Calculated properties

[WC] AlTa in P-6m2: density of states within about 0.2 eV of the Fermi energy = 0.484 states/eV per atom, Fermi-surface average of vF = 5.954 10⁵ m/s, energy relative to the CuPt-type phase = -118.5 meV per atom
[PBE+U] SeVO4F in C2/c: largest on-site spin moment = 1.880 μB
[DFT (LDA)] Al6Cu2Ru in I4/mmm, at 4.5 gigapascals: density of states within about 0.2 eV of the Fermi energy = 0.407 states/eV per atom
[vdW-DF-C09] SnBaO2 in P4/nmm: cell volume per atom = 19.1 Å³/atom